Calculated properties

Crystal; Space group; System; Functional; Remark; ²⁷Al Fermi contact coupling A_iso [MHz]; ²⁷Al anisotropic hyperfine constant b (A∥ = a + 2b) [MHz]
wurtzite AlN; P63mc; Ta on Al's site, charge +1, spin 1/2, about Cs symmetry, nucleus: Al with 4 N at 1.88 to 1.91 Å, 3.26 Å from the atom with the most spin; r2SCAN on HSE06 geometries; the isotropic part lacks core polarization; 28.4; 2.28